{"compound": "a single Mo adatom on Cu(111) under 3% of biaxial compression", "method": "PBEsol", "remark": "not checked against measurements", "hopping diffusion barrier E_hop along the lowest-barrier direction [eV]": 0.016}